Computed values

Si2H6 adsorbed on bare α-quartz SiO2(0001), closed by siloxane bridges, coverage 0.70 per nm², intact | ωB97M-V//r²SCAN+rVV10 (remark: not checked against measurements) | adsorption energy, defined as E(adsorbate/surface) − E(surface) − E(free adsorbate) -0.27 eV